Computed values

Zr$_{2}$Mo$_{2}$InTe$_{8}$ (Imm2, orthorhombic); LAK; magnetic moment per atom 0.08 μ_B/atom
Ba$_{2}$LaNbO$_{6}$ (C2/m, monoclinic), biaxial ε$_{∥}$ = -0.8%, (010) plane; r2SCAN; calculated bandgap energy 3.61 eV
Mg2ZnO3 (I4/mmm), +1.6% uniaxial strain along [100]; rigid-ion Morse (force field) (remark: without LO-TO splitting); maximum zone-center phonon frequency (no LO-TO splitting) 654 cm^-1
Al₂GaInP₄ (R3m), -3% biaxial strain in the (0001) plane; PBEsol; volume per atom 20.6 Å^3/atom
Hg$_{4}$S$_{3}$Te (I$\bar{4}$2m, tetragonal), I$\bar{4}$2m ordered phase; PBEsol; volume per atom 27.6 Å^3/atom
In$_{4}$GaAlAs$_{6}$ (P3m1, trigonal), biaxial ε$_{∥}$ = +2.4%, (0001) plane; HSE06; calculated bandgap energy 0.57 eV
omeiite (OsAs2) (Pnnm), +1% biaxial strain in the (010) plane; LDA; lowest zone-centre optic mode frequency (negative when imaginary) 126.7 cm^-1
SnGeSi5C5 (Cm), -1% biaxial strain in the (001) plane; r2SCAN; electronic density of states near the Fermi level (within about 0.4 eV) 0.134 states/eV per atom; E(ε) − E(0) 2.101 meV/atom; average of the two in-plane principal stresses (tension taken as positive) -2.030 GPa
AuBe (Pm$\bar{3}$m, cubic); LDA; bulk modulus 179 GPa
Heusler MnNi$_{2}$Ge, +3% uniaxial strain parallel to [001]; PBEsol; magnetic moment per atom 0.96 μ_B/atom
spinel nickel(II) chromite (Fd$\bar{3}$m, cubic); PBE; magnetic moment per atom 0.57 μ_B/atom; vs experiment: saturation moment per atom = 0.043 μB (spinel)
Pb$_{3}$HfTi$_{2}$O$_{9}$ (Cmmm, orthorhombic), external pressure of 2 GPa; optB88-vdW; calculated bandgap energy 2.16 eV
Al2AsSb (R3m), +1.6% biaxial strain in the (0001) plane; PBE+D3 (remark: doubtful: it includes the strain energy of another functional's geometry); E(ε) − E(0) 9.828 meV/atom
InScN$_{2}$ (P$\bar{4}$m2, tetragonal), biaxial ε$_{∥}$ = -1%, (001) plane; SevenNet-l3i5+D3(BJ) (machine-learned potential); E(ε) − E(0) 1.183 meV/atom; average of the two in-plane principal stresses (tension taken as positive) -1.284 GPa
BaNi$_{2}$As$_{2}$ (I4/mmm, tetragonal), external pressure of 20 GPa; PBEsol; a 4.038 Å; unit-cell parameter c 9.646 Å; volumetric mass density 8.542 g/cm3; mean nearest-neighbor separation 2.468 Å; mean Ni-site bond distance (CN = 4) 2.299 Å
rock-salt lanthanum monosulphide (Fm$\bar{3}$m, cubic); PBEsol (remark: without LO-TO splitting); maximum zone-center phonon frequency (no LO-TO splitting) 268 cm^-1